compound; symmetry; system; functional; remark; quadrupole coupling constant e²qQ/h of ⁷⁵As [MHz]; site spin magnetisation (Voronoi-cell integration) [electrons]
zinc-blende gallium arsenide; No. 216; gallium-on-arsenic antisite defect adjacent to arsenic-site silicon (Ga_As–Si_As), charge 0, spin 1/2, about C1 symmetry, nucleus: As with 4 Ga at 2.45 to 2.47 Å, 4.04 Å from the atom with the most spin; DD-PBE0 on HSE06 geometries; sensitive to the k-mesh; 14.4; 0.057
wurtzite gallium nitride; No. 186; nitrogen-site arsenic adjacent to gallium-site zinc (As_N–Zn_Ga), charge 0, spin 1/2, about Cs symmetry, nucleus: As with 3 Ga at 2.28 to 2.29 Å and 1 Zn at 2.37 Å, part of the defect and with the most spin; PBEsol on HSE06 geometries; -; 176; 0.388